Computed values

[r2SCAN] La4PtAu3 (Pmm2): plasma energy ħω_p = 4.11 eV, root mean square (RMS) electron velocity on the Fermi surface = 4.58 ×10⁵ m/s, ρ_0 × λ = 14.2 ×10⁻¹⁶ Ω m², min. plasma freq. = 3.78 eV, maximum Drude plasma frequency = 4.41 eV, product of bulk resistivity and mean free path (ρ_0λ) along the optimal axis = 13.1 ×10⁻¹⁶ Ω m²
[r2SCAN] Sc4PSe3 (Cmmm): plasma energy ħω_p = 3.52 eV, root mean square (RMS) electron velocity on the Fermi surface = 4.51 ×10⁵ m/s, ρ_0 × λ = 19.1 ×10⁻¹⁶ Ω m², min. plasma freq. = 3.19 eV, maximum Drude plasma frequency = 3.68 eV, product of bulk resistivity and mean free path (ρ_0λ) along the optimal axis = 17.4 ×10⁻¹⁶ Ω m²
[r2SCAN] Sc5MgZn4 (P4/mmm): plasma energy ħω_p = 3.42 eV, root mean square (RMS) electron velocity on the Fermi surface = 3.21 ×10⁵ m/s, ρ_0 × λ = 15.1 ×10⁻¹⁶ Ω m², min. plasma freq. = 3.16 eV, maximum Drude plasma frequency = 3.55 eV, product of bulk resistivity and mean free path (ρ_0λ) along the optimal axis = 13.8 ×10⁻¹⁶ Ω m²
[r2SCAN] Ti6Ru5Ga (Immm): plasma energy ħω_p = 2.83 eV, root mean square (RMS) electron velocity on the Fermi surface = 3.88 ×10⁵ m/s, ρ_0 × λ = 24.8 ×10⁻¹⁶ Ω m², min. plasma freq. = 2.33 eV, maximum Drude plasma frequency = 3.10 eV, product of bulk resistivity and mean free path (ρ_0λ) along the optimal axis = 21.1 ×10⁻¹⁶ Ω m²